DFT results

Al2As6GaIn3 [Cm, monoclinic]
functional: PBEsol
me*: 0.03 m_0